gas-phase reaction AlHMe2 + H2O → AlHMe(OH) + CH4 by ωB97M(2)//PBE0-D3(BJ) (remark: not checked against measurements) -> 298 K reaction enthalpy -145.4 kJ mol⁻¹
amorphous Si3N4 with 4.3×10¹⁴ cm⁻² NH2 and 4.3×10¹⁴ cm⁻² NH, reaction [CH3O3S]* + MoCl5 → Cl* + [CH3O3S]MoCl4 at a full inhibitor layer of methanesulfonic acid (bound by MeSO3H + NH2* → CH3SO3* + NH3; 3.4 per nm²), less one molecule per cell,, 1.16 nm² cell, gas at 10 Pa by transition-state theory on r²SCAN+rVV10 (remark: not checked against measurements; from a constrained structure, not a true saddle; its edge-sharing tetrahedra may be unusually reactive; one patch of a glass that a learned potential made; the slab has a lower form; with estimated vibrations) -> base-10 logarithm of the per-site net rate in s⁻¹ at 250 °C, assuming no competing reactions -21.6, base-10 logarithm of the per-site net rate in s⁻¹ at 400 °C, assuming no competing reactions -17.2, base-10 logarithm of the per-site net rate in s⁻¹ at 550 °C, assuming no competing reactions -14.4
hexagonal GaN, point defect P_i by G₀W₀@r²SCAN + r²SCAN relaxation energies (remark: a lower state may be missing; an unsure finite-size correction; the host's gap may be too narrow; not converged with the cell's size; not checked against measurements) -> trap level Et − Ev (3+/+) 1.61 eV
H/Si0.5Ge0.5(100)-(2×1) at a coverage of 1 H per dimer atom, recoil ejection of GeH from the surface, kick along the outward normal to the group GeH as a whole, which has 2 Ge-Ge and 1 Ge-Si bonds to the surface and whose Ge lies 1.45 Å below the highest atom, 1.22 nm² cell at 0 K by r²SCAN molecular dynamics (remark: not checked against measurements) -> estimated outward kinetic energy of the ejected GeH after a recoil of 8.735 eV 0.24 eV
VSi2 (P6222), antisite disorder, long-range order parameter 0.90, where 1 is ordered and 0 random by DFT-PBEsol -> shortest V–V distance 2.43 Å, minimum V–Si nearest-neighbor distance 2.37 Å, shortest Si–Si distance 2.37 Å
interstitial B at the metastable form of the Σ5 (310)[001] symmetric tilt grain boundary in θ-CuAl2, one solute atom per 0.91 nm² by RPBE (remark: not checked against measurements) -> Rice-Wang strengthening energy per solute atom (positive = strengthening, negative = embrittling), solute left at its as-cleaved site 0.30 eV
near-interface Si dangling bond (back bonds: 2 Si, 1 O) in HfSiO4 on Si(001), 0.7 Å into the Si from interface 1, the upper (001) face of Si against HfSiO4 by hybrid DFT (HSE06) (remark: one site in one model; this method failed its lab check) -> defect level (+1/0) above EV of silicon 0.36 eV, trap depth below the Si conduction band, +1/0 transition 0.76 eV, (+1/0) charge transition level above the a-HfSiO4 VBM 3.13 eV, EC − Et (+1/0, a-HfSiO4) 2.77 eV, defect level (0/-1) above EV of silicon 1.06 eV, trap depth below the Si conduction band, 0/-1 transition 0.07 eV
amorphous indium gallium zinc oxide with an atomic ratio of In:Ga:Zn = 1:2:1, In atom (bonded to 5 O at 2.05 to 2.48 Å), defect-free, quenched sample 1 by DFT (r2SCAN) (remark: such values missed their lab check, which had only other elements; a learned potential made the glass) -> nuclear quadrupole interaction constant C_Q(¹¹⁵In) 207 MHz, EFG asymmetry parameter η 0.55
H/Ge(110) surface, H-covered everywhere but the reaction site, reaction SiH3CH3(g) → SiH2CH3* + H* (dissociative adsorption) at two bonded surface atoms (bare Ge and bare Ge), 1.36 nm² cell by HSE06-D3(BJ)//r²SCAN+rVV10 (remark: r2SCAN+rVV10 missed its lab check on barriers) -> transition-state energy relative to the adsorbed state 0.79 eV, ETS relative to separated reactants 0.24 eV, reverse barrier 2.06 eV, overall kinetic barrier (largest cumulative energy climb between any state and a later one) 0.79 eV
F atom loss from gaseous CF3CH2I to form CH2ICF2, parent molecule: 1,1,1-trifluoro-2-iodoethane by B2GP-PLYP-D3(BJ)//ωB97X-D3(BJ) (remark: not checked against measurements) -> bond dissociation energy (BDE) at 0 K 5.09 eV
amorphous InGaZnO4 (cooled at 3 K/ps), Ga atom (bonded to 4 O; 2.51 Å from the defect) at interstitial H (charge -1; as a hydroxyl; nearest metals Ga at 2.4 Å, Ga at 2.5 Å, Zn at 2.5 Å, Ga at 2.8 Å and In at 2.8 Å) by DFT (r2SCAN) (remark: not checked against measurements; a learned potential made the glass; the structure isn't a minimum in HSE06; metals trap two of the electrons, and in HSE06 such forms are almost never as stable as charge +1; includes a lasting rearrangement of the glass; without the cell's charged background, about 0.2 eV higher per unit of positive charge; with the core hole its sign may differ) -> Ga 1s XPS binding energy shift (initial-state approximation) referenced to the mean of all Ga sites in the defect-free film -0.04 eV, change in the atom's initial-state Ga 1s binding energy on introducing the defect -0.04 eV
loss of one O atom from adsorbed CF3C(O)O to the Ir(211) surface, leaving CF3CO* and O* by harmonic transition-state theory on rev-vdW-DF2 (remark: this method missed its lab check on barriers) -> lg(k_fwd/s⁻¹) at 200 °C 0.5, lg(k_fwd/s⁻¹) at 300 °C 2.6, lg(k_fwd/s⁻¹) at 400 °C 4.1, log₁₀(k_−1/s⁻¹), reverse step, per site with θ = 1 for each reacting adsorbate, T = 300 °C 0.5